First-principles data

We ran rev-vdW-DF2 on inward diffusion of B at the Si-terminated ZrSi2(021) surface (axes c < a < b, 1.6 B atoms/nm², from its most stable site up to 2.58 Å deep to that 2.58 to 5.16 Å deep) (remark: not checked against measurements; metastable, as a structure with a displaced host atom lies lower; the saddle leads to a state with a displaced host atom) and found that its overall barrier (without zero-point energy) is 1.29 eV, its zero-point correction to the barrier is -0.01 eV and its rate prefactor (300 °C) is 4.9e+12 s⁻¹.

When the reaction 1/2 F2(g) → F(surface) on F-adsorbed ZrN(100) (θ = 2.4 F/nm², initially adsorbate-free surface) (0.84 nm² cell) is calculated with rev-vdW-DF2//r²SCAN+rVV10 (remark: not checked against measurements), the mean reaction energy (from zero up to this coverage) is -4.89 eV and the mean reaction energy (from 1.2 per nm² up to this coverage) is -4.86 eV.

We ran harmonic transition-state theory on RPBE//rev-vdW-DF2 on decomposition of adsorbed CHCHCCHCHCHCCH to adsorbed CHCCHCHCHCCH and adsorbed CH on the Rh(100) surface and found that its log10 of the forward rate constant in s⁻¹ (200 °C) is 1.5, its log10 of the forward rate constant in s⁻¹ (300 °C) is 3.6, its log10 of the forward rate constant in s⁻¹ (400 °C) is 5.1 and its log10 of the backward rate constant in s⁻¹ (300 °C, per site at unit coverages) is -2.1.

We ran r²SCAN+rVV10 on the reaction O-H* + InMe3 → O-InMe2* + CH4 (first ligand exchange) on 4H-SiC(0001), with one OH on each top Si atom (0.98 nm² cell) (remark: on the hexagonally stacked one of this polytype's two terraces) and found that its length of the new In-O bond in the product is 2.11 Å.

We ran r²SCAN+rVV10 on the band of the rock of CH3 bonded to N (the highest in wavenumber of 4 such; 3 modes per cell) at the reacting site after the step C-H* + Hf(NMe2)4 → C-Hf(NMe2)3* + HNMe2 on diamond (111) slab with every top-layer C capped by a single H (0.9 nm² cell) (remark: not checked against measurements; the product may have lower forms) and found that its infrared intensity (per cell, field normal to the surface) is 9.7 km/mol.

When the band of the bend of CH bonded to two C, Ir and Pt (mixed with the rock of CH2 bonded to C and Ir; the 5th highest in wavenumber of 5 such; 3 modes per cell) at the reacting site after the step Pt(MeCp)Me3 → C9H15Pt* + H* (Pt(MeCp)Me3 dissociates at a C-H bond of the ring's methyl) on Ir(111) (clean) (1.0 nm² cell) is calculated with r²SCAN+rVV10 (remark: such values missed their lab check in r2SCAN+rVV10; the product may have lower forms), the harmonic wavenumber (intensity-weighted mean) is 795 cm-1 and the harmonic wavenumber with D in place of H is 580 cm-1.

We ran HSE06 ΔSCF on r²SCAN+rVV10 geometries on a C atom (bonded to O and 2 C; one of 2 alike) of intact adsorbed acetylacetone (enol) on fluorinated wurtzite ZnO(10-10) slab, 11.9 F per nm² (coverage 0.75 per nm²) (remark: not checked against measurements; the surface is metastable, as it has a lower form; at best metastable, as a reacted form is lower; a bond of the surface opens; less sure, as electrons probably drifted into a level that the hole pulls down) and found that its core-level C 1s binding-energy shift (relative to C bonded to O and 2 C in gaseous Hacac, C-O 1.25 Å, C-C 1.43 to 1.50 Å) is 1.23 eV.

When the elementary step Mo((CH3)3CN)2Cl2* → Mo((CH3)3CN)2Cl* + Cl* on an Si-precovered (11.4 nm⁻²) Mo(110) slab (1.75 nm² cell) is calculated with optB88-vdW//rev-vdW-DF2 (remark: the same calculation in rev-vdW-DF2 missed its lab check on clean surfaces' barriers; the surface itself rearranges; an adsorbed state may be short-lived), the activation barrier from the adsorbed reactant is 0.28 eV.

When hafnium-site tungsten next to a hydrogen interstitial in m-HfO2 (net spin 1 μB at charge +2 and 2 μB at charge +1, in a metastable form at charge +1) is calculated with r²SCAN (remark: the spin is unsure; the pair isn't bound at some charges; this method missed its lab check), the transition level above valence band (+2/+1) is 2.61 eV and the transition level below conduction band (+2/+1) is 1.98 eV.

When yttrium-site hafnium next to oxygen-site nitrogen in cubic Y2O3 in Ia-3 (charge -1, spin 1/2, on the Y site with 6 O at a mean 2.28 Å, about C1 symmetry, nucleus: N with 1 Hf at 2.03 Å and 3 Y at 2.31 to 2.34 Å, part of the defect, 5.4 Å from the atom with the most spin) is calculated with PBEsol on HSE06 geometries, the isotropic ¹⁴N hyperfine coupling a is 0.51 MHz, the axial ¹⁴N hyperfine coupling b (A∥ = a + 2b) is 0.03 MHz and the net spin on the atom (in its Voronoi cell) is 0.000 electrons.

We ran HSE06 ΔSCF on r²SCAN+rVV10 geometries on a Cl atom (bonded to N of the surface) of reacted ClF3 (split into Cl (on N) and 3 × F (on Si)) on clean (0001) surface of β-Si3N4 (coverage 0.67 per nm²) (remark: its lab check passed, but had no case like this; the surface is metastable, as it has a lower form; other products may be lower; less sure, as electrons probably drifted into a level that the hole pulls down) and found that its core-level Cl 2p3/2 binding energy (from the vacuum level of the adsorbate-free surface, calibrated to one measured line) is 206.37 eV.

We ran r²SCAN on O migration along the Σ5 (210)[001] symmetric tilt grain boundary in fcc Au (remark: this method missed its lab check) and found that its activation energy including any defect formation (along [001]) is 0.28 eV, its activation energy including any defect formation (along [1-20]) is 0.39 eV, its activation energy in the easiest direction minus the bulk's is -0.29 eV and its activation energy in the easiest direction minus the bulk's, plus the segregation energy is -0.83 eV.

When Sn at the coincidence interface of Mo(110) with two sheets of graphene (one solute atom per 1.12 nm², matched at 16:22 surface cells, rotated by 6.2°, graphene strained by -0.1% and -2.6%) is calculated with r²SCAN+rVV10 (remark: the same calculation in r2SCAN missed its lab check; an idealized interface, with no sites tried inside the graphene), the Rice-Wang change in the work of separation per solute atom (negative if embrittling) (solute on the graphene fracture surface) is 3.96 eV and the change in the work of separation per area (solute on the graphene fracture surface) is 0.57 J/m².

When an O atom (bonded to 4 In; 3.26 Å from the defect) at interstitial H (charge -1; as a hydroxyl; nearest metals In at 2.6 Å, Ga at 2.6 Å, In at 2.6 Å, In at 2.6 Å and Ga at 2.9 Å) in amorphous mixed oxide of indium, gallium and zinc in the atomic proportions 3:2:1 is calculated with r²SCAN (remark: not checked against measurements; a learned potential made the glass; it may ionize in a larger cell; metals trap two of the electrons, and in HSE06 such forms are almost never as stable as charge +1; without the cell's charged background, about 0.2 eV higher per unit of positive charge; with the core hole its sign may differ), the initial-state O 1s binding-energy shift (relative to its element's mean in the defect-free film) is -0.01 eV and the initial-state O 1s binding-energy shift (relative to the same atom without the defect) is 0.07 eV.

We ran HSE on interstitial H near the interface of ZrO2/SiO2 on Si(001) (0.3 Å into the amorphous SiO2 from interface 4, the lower (001) face of Si against SiO2, bonded to 1 O at charge +1, bonded to 1 Si at charge -1) (remark: one site in one model; one charge is only metastable; its depth differs with its charge; this method missed its lab check) and found that its transition level above valence band of Si (+1/0) is 1.33 eV, its transition level below conduction band of Si (+1/0) is -0.21 eV, its transition level above valence band of amorphous ZrO2 (+1/0) is 4.63 eV, its transition level below conduction band of amorphous ZrO2 (+1/0) is 0.43 eV, its transition level above valence band of amorphous SiO2 (+1/0) is 5.10 eV and its transition level below conduction band of amorphous SiO2 (+1/0) is 2.37 eV.

When a free-standing (101) film of 8 cation layers cut from non-polar orthorhombic (Pbcn) Hf0.5Zr0.5O2 (indexed on a 4.9 × 5.7 × 5.2 Å cell, Hf and Zr in alternate planes, with 2 H2O taken up on each face per 41 Å² cell) is calculated with one-shot HSE06 on r²SCAN+rVV10 orbitals and geometries (remark: the same calculation in r2SCAN+rVV10 missed its lab check; it may have no barrier to the lower form; only metastable), the surface energy (mean of both faces, relative to the crystal and free H2O at 0 K) is 0.3 J/m².

When gallium-site molybdenum in GaN (charge +2, spin 1/2, about Cs symmetry, nucleus: N with 1 Mo at 1.93 Å and 3 Ga at 2.03 Å, 1.93 Å from the atom with the most spin) is calculated with HSE, the principal ¹⁴N hyperfine value (smallest in size) is 3.11 MHz, the principal ¹⁴N hyperfine value (middle in size) is -4.68 MHz, the principal ¹⁴N hyperfine value (largest in size) is -5.54 MHz and the core-polarization part of the isotropic ¹⁴N hyperfine coupling is -1.15 MHz.

We ran PBEsol on r²SCAN geometries on an excess Nb atom in non-crystalline W4N (relaxed from the largest voids, mean over sites) (remark: the same calculation in r2SCAN missed its lab check; a learned potential made the glass; some hops end in hardly any well; other atoms move most in some hops; single hops understate the barrier to diffusion) and found that its barrier of the easiest single hop is 2.75 eV and its solution energy at the easiest hop's saddle (against bulk Nb) is 2.91 eV.

We ran HSE on an O vacancy near the interface of GeO2 on Ge(111) (3.6 Å into the amorphous GeO2 from interface 1, at a site bonded to 2 Ge) (remark: one site in one model; this method missed its lab check) and found that its isotropic Ge-73 hyperfine coupling of the atom with the most spin (charge state -1) is -552.0 MHz.

We ran DD-PBE0 on HSE06 geometries on oxygen-site carbon next to aluminum-site germanium in sapphire (Al2O3) (charge +1, spin 1, about C1 symmetry, nucleus: Al with 5 O at 1.82 to 2.04 Å and 1 C at 2.11 Å, 2.11 Å from the atom with the most spin) and found that its quadrupole coupling eQVzz/h of ²⁷Al is -4.05 MHz and its net spin on the atom (in its Voronoi cell) is 0.039 electrons.

We ran PBEsol ΔSCF on r²SCAN+rVV10 geometries on a Cl atom (bonded to Ge, and to Ru of the surface) of intact adsorbed GeCl4 on (0001) face of ruthenium with 25% of its hcp hollows filled by oxygen in a 2×2 superstructure (coverage 0.99 per nm²) (remark: its lab check passed, but had no case like this; at best metastable, as a reacted form is lower) and found that its core-level Cl 2p3/2 binding energy (from the Fermi level, calibrated to one measured line) is 199.50 eV.

When the short-circuited TaN(111)/Pca2_1-Hf0.5Zr0.5O2(001)/TaN(111) heterostructure with each electrode terminated by its Ta plane (8 cation planes thick, ordered alloy, rock-salt TaN strained to fit the film, abrupt single-domain model, polarization counted from cubic fluorite, with 1 O added for each outermost cation at its top interface, polarized away from the top interface) is calculated with PBEsol on r²SCAN+rVV10 geometries (remark: the same calculation in HSE06 missed its lab check), the electron barrier (interface that the polarization points away from) is 0.71 eV, the electron barrier (interface that the polarization points toward) is 1.55 eV, the hole barrier (interface that the polarization points away from) is 3.35 eV and the hole barrier (interface that the polarization points toward) is 2.51 eV.

When polar orthorhombic (Pca21) Hf0.75Zr0.25O2 with Y on 12.5% of the cation sites and compensating vacancies on 3.12% of the O sites (stress-free, one quasi-random Hf21Zr7Y4O62 cell, uniform polarization reversal with the polar and spacer layers swapping roles) is calculated with r²SCAN+rVV10, the volume per cation site (at the transition state) is 34.08 Å³ and the calculated band gap (at the transition state) is 4.3 eV.

We ran r²SCAN on the Ti_Al-N_i pair in CuAl2 in I4/mcm (θ phase structure, 96-site supercell, 4.54 Å apart, sharing no host neighbours, N beside 4 Al) (remark: not checked against measurements) and found that its binding energy (positive if they attract) is 0.075 eV.

When an ordered monolayer of the thiol C18H38S (R-SH → RS* + H*, R = octadecyl, H* on a surface anion) on bare (100) surface of MgO is calculated with r²SCAN+rVV10 on rev-vdW-DF2 geometries (remark: this kind of calculation missed its lab check; at one density or more, protons moved, so the layer isn't quite the equation's product), the packing density with the lowest energy per molecule (out of 3.25, 3.79 and 4.55) is 4.55 molecules/nm².

When GaSb in F-43m (in tension along [221], other stresses relaxed) is calculated with RPBE, the true tensile stress (at 15% tensile strain) is 7.08 GPa, the true tensile stress (at 17.5% tensile strain) is 7.28 GPa, the true tensile stress (at 18.8% tensile strain) is 7.18 GPa and the true tensile stress (at 20% tensile strain) is 6.85 GPa.

When Br at a vacancy trap on the C sublattice of TaC in Fm-3m (Br next to 6 Ta and 12 C, including the vacancy's formation, Br taken from HBr with release of H2, removed C referred to the pure element) is calculated with r²SCAN (remark: not checked against measurements), the solution energy (without zero-point energy) is 5.95 eV and the solution energy (with zero-point energy) is 5.97 eV.

When polar orthorhombic (Pca21) HfO2 with Gd on 6.25% of the cation sites and compensating vacancies on 1.56% of the O sites ((111) film at +1% biaxial strain, one quasi-random Hf30Gd2O63 cell, uniform polarization reversal through the tetragonal structure) is calculated with r²SCAN+rVV10 (remark: this method missed its lab check; real films switch at far lower fields), the intrinsic coercive field from the path's steepest slope (forward) is 13.1 MV/cm and the intrinsic coercive field from the path's steepest slope (backward) is 12.2 MV/cm.

When a Ga atom (bonded to 4 O and 1 H; to 4 O without the defect; 2.03 Å from the defect) at interstitial H (charge -1; as H on metal; nearest metals Zn at 1.7 Å, Ga at 2.0 Å, Zn at 2.0 Å, Ga at 3.1 Å and Zn at 3.2 Å) in amorphous In-Ga-Zn oxide (In:Ga:Zn = 2:1:2) is calculated with HSE06 on r²SCAN geometries (remark: such values missed their lab check; a learned potential made the glass; usually not the lowest form at this charge), the quadrupole coupling C_Q of ⁷¹Ga is -24.9 MHz.

We ran r²SCAN+rVV10 on CF2 on F-terminated Si(111), all top-layer Si dangling bonds capped by F (coverage 0.87 per nm², reacted: CF3 (with F from the surface, on Si)) (remark: not checked against measurements; an idealized termination; other products may be lower) and found that its reactive adsorption energy from the gas (negative if exothermic) is -1.41 eV.

When a Zn atom (bonded to 4 O; 3.98 Å from the defect) at interstitial H (charge +1; as a hydroxyl; nearest metals In at 2.6 Å, In at 2.7 Å, In at 3.0 Å, In at 3.1 Å and In at 3.1 Å) in In-Zn-O in the amorphous phase (In:Zn at. ratio 2:1) is calculated with r²SCAN (remark: not checked against measurements; a learned potential made the glass; includes a lasting rearrangement of the glass; without the cell's charged background, about 0.2 eV higher per unit of positive charge; with the core hole its sign may differ), the initial-state Zn 1s binding-energy shift (relative to its element's mean in the defect-free film) is -0.34 eV and the initial-state Zn 1s binding-energy shift (relative to the same atom without the defect) is 0.13 eV.

When a surface Pd atom (bonded to 9 Pd, and to Ti of the adsorbate; level with the adsorbate-free surface's top heavy atom; one of 3 alike) beside the adsorbed product of the step TiCl4 → TiCl3* + Cl* on Pd(111) (clean surface) (coverage 0.95 per nm²) is calculated with r²SCAN+rVV10 (remark: the product may have lower forms), the shortest bond length Pd-Pd is 2.73 Å, the longest bond length Pd-Pd is 2.77 Å and the bond length Pd-Ti (to the adsorbate) is 2.52 Å.